Computed values

threefold-coordinated oxygen vacancy adjacent to Ta and La in polar HfO2 at Δμ(O) = −2 eV
functional: DFT-HSE06
thermal trap depth (1st electron): 2.85 eV
structural relaxation energy associated with the first electron: 1.05 eV
U value of the defect: 0.814 eV
BE: 0.308 eV

ZrO2 with an O vacancy on a threefold site next to Mg (Δμ(O) = −4.5 eV)
functional: VASP (HSE06 single points, Freysoldt)
thermal trap depth (1st electron): 0.984 eV
optical trap depth E_opt for the first electron: 1.96 eV
U value of the defect: 0.697 eV
BE: 1.62 eV